Computed values

r2SCAN run on Bi3SbSi2O10 (P1, #1) (remark: doubtful) finished: m_h* (harmonic average over directions) = 1.692 m0
PBEsol run on SrGa2Se2Te2 (Cccm, #66) (remark: doubtful) finished: orientationally averaged electronic relative permittivity ε_r,∞ = 8.296, Tr(κ_L)/3 at 300 K = 1.394 W/m·K, directionally averaged lattice thermal conductivity at 300 K without isotope scattering = 1.411 W/m·K, mean long-wavelength refractive index = 2.880
MACE-MPA-0 (machine-learned potential) run on MgHgZn2S4 (R3m, #160) finished: K_0 = 59 GPa
r2SCAN run on ordered Ta0.5Nb0.5B2 (Pmmm, #47), 1 + 1 superlattice finished: electrical resistivity at 300 K = 11.7 μΩ·cm